Calculated properties

We ran PBE on AlTaO4 (Pc) and found that its ρ_calc is 7.510 g/cm³, its avg. NN distance rNN is 1.885 Å, its cell parameter a is 4.810 Å, its cell length b is 4.797 Å, its cell parameter along the c axis is 5.244 Å and its conventional unit cell angle β is 96.39 degrees. In experiments on AlTaO4 (alumotantite, Pbcn), the density is 7.47 g/cm³.
When B5Sb3As2 (Imm2) is calculated with PET-OMat-S (machine-learned potential) (remark: without LO-TO splitting), the highest Γ-point phonon frequency is 647 cm-1.